Computed values

formula; space group; method; hole mass in the heaviest direction [mₑ]; holes' distance to the next band at their edge [eV]; holes' least distance to the next band, among the states near their edge [eV]; distance from the holes' edge to the other spin's [eV]
Mg2Te3O8; C2/c, monoclinic; DFT-r2SCAN; 4.46; 0.36; 0.12; 0.00